DFT results

Formula; Theory; Ideal work of separation (W_sep) [J/m²]; Shortest interatomic distance across the interface [Å]; ΔΦ (Sn relative to Cr3C) [eV]
Sn(110) [I4_1/amd]/Cr3C(010) [Pnma] junction; r2SCAN+rVV10; 3.51; 2.65; -0.164